Calculations on hexagonal B2Mg (11-20) (6.2 Å thick) with GGA-PBE yield a mean distance to the nearest neighbour of 1.898 Å, a distance between the film's outermost nuclei of 4.829 Å and a shortest distance between two atoms of 1.581 Å.
With MS2, we obtain for a neutral vacancy on the P sublattice (next to 3 Al and 1 Ga) in gallium aluminum phosphide (GaAlP2) (space group R3m) (28 atoms per supercell) a net spin moment of the cell of 1 μB and a largest spin moment on one atom of 0.166 μB.
Calculations on barium strontium sulfide (Ba3SrS6) (space group Imm2) with GGA-PBEsol yield a formation energy of -1.7 eV/atom.
Calculations on the (11-20) surface of Rb2SnF6 (space group P-3m1) (9.3 Å film) with GGA-PBE yield an electron affinity of 3.2 eV.